First-principles data

Calculations on the removal of H2O from gaseous Cr(CO)5(OH2) to leave Cr(CO)5 with PBE0-D3(BJ)//ωB97X-D3(BJ) (remark: not checked against measurements) yield a bond dissociation energy at 0 K of 0.73 eV.

Calculations on the gas-phase dissociation VH(vinyl)3 → VH(vinyl)2 + C2H3 with ωB97M-V//ωB97X-D3(BJ) (remark: not checked against measurements) yield a bond dissociation energy at 0 K of 2.04 eV.

With B2GP-PLYP-D3(BJ)//ωB97X-D3(BJ), we obtain for the gas-phase dissociation InCl2(hfac) → InCl2 + hfac (hfac: hexafluoroacetylacetonato) (remark: not checked against measurements) a bond dissociation energy at 0 K of 3.96 eV.

With B2GP-PLYP-D3(BJ)//ωB97X-D3(BJ), we obtain for the gas-phase dissociation ZrPh(OMe)3 → ZrPh(OMe)2 + OCH3 (remark: not checked against measurements) a bond dissociation energy at 0 K of 5.15 eV.

Calculations on the gas-phase dissociation PdF(acac) → Pd(acac) + F (acac: acetylacetonato) with PBE0-D3(BJ)//ωB97X-D3(BJ) (remark: not checked against measurements) yield a bond dissociation energy at 0 K of 3.46 eV.

With B2GP-PLYP-D3(BJ)//ωB97X-D3(BJ), we obtain for the gas-phase dissociation Zr(NHtBu)(OMe)3 → Zr(NHtBu)(OMe)2 + OCH3 (remark: not checked against measurements) a bond dissociation energy at 0 K of 4.94 eV.

Calculations on the gas-phase dissociation SiI(OMe)3 → SiI(OMe)2 + OCH3 with CCSD(T)//ωB97X-D3(BJ) (remark: not checked against measurements) yield a bond dissociation energy at 0 K of 5.20 eV.

Calculations on the gas-phase dissociation Al(OH)(Me-amd)2 → Al(OH)(Me-amd) + Me-amd (Me-amd: N,N'-dimethylacetamidinato) with PBE0-D3(BJ)//ωB97X-D3(BJ) (remark: not checked against measurements) yield a bond dissociation energy at 0 K of 4.56 eV.

Calculations on the gas-phase dissociation La(NMe2)2(OH) → La(NMe2)(OH) + NMe2 with CCSD(T)//ωB97X-D3(BJ) (remark: not checked against measurements) yield a bond dissociation energy at 0 K of 3.38 eV.

With B2GP-PLYP-D3(BJ)//ωB97X-D3(BJ), we obtain for the gas-phase dissociation Fe(CO)4(PMe3) → Fe(CO)4 + PMe3 (remark: not checked against measurements; the double hybrid and the other functionals disagree; a ground state's spin is unsure; spin-contaminated) a bond dissociation energy at 0 K of 4.15 eV.

Calculations on the gas-phase dissociation Sb(NHMe)3 → Sb(NHMe)2 + NHMe with PBE0-D3(BJ)//ωB97X-D3(BJ) (remark: not checked against measurements) yield a bond dissociation energy at 0 K of 2.50 eV.

With CCSD(T)//ωB97X-D3(BJ), we obtain for the gas-phase dissociation RuCpH(CO) → RuCpH + CO (remark: not checked against measurements; some of this molecule's thresholds have a large triples correction) a bond dissociation energy at 0 K of 2.11 eV.

Calculations on the gas-phase dissociation W(CO)5(thf) → W(CO)5 + THF (thf: tetrahydrofuran) with ωB97M-V//ωB97X-D3(BJ) (remark: not checked against measurements) yield a bond dissociation energy at 0 K of 1.27 eV.

With ωB97M-V//ωB97X-D3(BJ), we obtain for the gas-phase dissociation MgCp(CF3) → Mg(CF3) + Cp (remark: not checked against measurements) a bond dissociation energy at 0 K of 3.67 eV.

With CCSD(T)//ωB97X-D3(BJ), we obtain for the gas-phase dissociation InF3(NHMe2) → InF3 + HNMe2 (remark: not checked against measurements) a bond dissociation energy at 0 K of 1.72 eV.

With CCSD(T)//ωB97X-D3(BJ), we obtain for the gas-phase dissociation InMe3(SMe2) → InMe3 + Me2S (remark: not checked against measurements) a bond dissociation energy at 0 K of 0.57 eV.

With r2SCAN-D4//ωB97X-D3(BJ), we obtain for the gas-phase dissociation ScCl2(NEt2) → ScCl2 + NEt2 (remark: not checked against measurements) a bond dissociation energy at 0 K of 3.80 eV.

Calculations on the removal of PF3 from gaseous Ru(PF3)5 to leave Ru(PF3)4 with B2GP-PLYP-D3(BJ)//ωB97X-D3(BJ) (remark: not checked against measurements) yield a bond dissociation energy at 0 K of 2.05 eV.

Calculations on the gas-phase dissociation FeCpMe(CO)2 → FeCp(CO)2 + CH3 with ωB97M-V//ωB97X-D3(BJ) (remark: not checked against measurements) yield a bond dissociation energy at 0 K of 1.82 eV.